rSCAN gives trigonal Al2NP(11-20) surface (#156) (8.6 Å thick film) a valence band maximum below the vacuum level of 5.3 eV.

GGA-PBEsol gives a (010)-oriented surface of orthorhombic indium gallium aluminum phosphide (InGaAlP3) (#44) (4.0 Å thick film) a valence band maximum below the vacuum level of 5.6 eV.

r²SCAN gives wurtzite mercuric sulfide(10-10) surface (14.4 Å thick film) a valence band maximum below the vacuum level of 5.7 eV. When HgS (phase not stated) is measured, the ionisation energy is 5.9 eV (photoelectric threshold).

GGA-PBE predicts that a (010)-oriented surface of monoclinic barium lanthanum niobium oxide (Ba2LaNbO6) (#12) (12.3 Å thick film) has a valence band maximum below the vacuum level of 5.0 eV.